First-principles data

r²SCAN gives orthorhombic Pb3GeSn2 (space group Imm2) (+4.5% biaxial strain in the (010) plane) a longest Sn bond length in the first coordination shell of 2.994 Å and a strain component in the direction normal to (010) of -2.858 %.
rev-vdW-DF2 predicts that orthorhombic Sn2Cd2SeTe3 (space group Pmm2) (-1.2% uniaxial strain along [001]) has a longest Sn bond length in the first coordination shell of 3.176 Å and an average lateral strain of 0.340 %.
GGA-PBE gives monoclinic SnSi2C3 (space group Cm) (-1.5% biaxial strain in the (001) plane) a longest Sn bond length in the first coordination shell of 2.162 Å and a strain component in the direction normal to (001) of 0.462 %.
GGA-PBEsol gives monoclinic CoNi3Cu2Sn2 (space group Pm) (+1.6% biaxial strain in the (010) plane) a longest Sn bond length in the first coordination shell of 2.734 Å and a strain component in the direction normal to (010) of -1.387 %.
GGA-PBEsol gives SnS (space group Pnma) (-1% uniaxial strain along [001]) a longest Sn bond length in the first coordination shell of 2.684 Å and an average lateral strain of 0.313 %.
GGA-PBEsol gives Cu2NiSn (space group Amm2) (-1% biaxial strain in the (001) plane) a longest Sn bond length in the first coordination shell of 2.714 Å and a strain component in the direction normal to (001) of 1.167 %.
GGA-PBEsol predicts that orthorhombic SnGeO4 (space group Cmmm) (-1.5% uniaxial strain along [001]) has a longest Sn bond length in the first coordination shell of 2.084 Å and an average lateral strain of 0.528 %.
GGA-PBEsol gives orthorhombic SnGeSi2O8 (space group Cmm2) (-1.6% biaxial strain in the (100) plane) a longest Sn bond length in the first coordination shell of 2.005 Å and a strain component in the direction normal to (100) of 0.642 %.
DFT-LDA gives SnSiO4 (space group C2) (+1% biaxial strain in the (010) plane) a longest Sn bond length in the first coordination shell of 1.932 Å and a strain component in the direction normal to (010) of -0.655 %.
GGA-PBE predicts that orthorhombic Ba2TiSnO6 (space group Pmm2) (at 12 GPa) has a longest Sn bond length in the first coordination shell of 2.072 Å and a (V − V0)/V0 of -7.540 %.
GGA-PBEsol gives monoclinic Sn5Ge5Si6 (space group Cm) (+1.5% biaxial strain in the (001) plane) a longest Sn bond length in the first coordination shell of 2.771 Å and a strain component in the direction normal to (001) of -1.129 %.
GGA-PBEsol predicts that PtSn3P2 (space group P1) (-2.4% biaxial strain in the (001) plane) has a longest Sn bond length in the first coordination shell of 2.802 Å and a strain component in the direction normal to (001) of 2.495 %.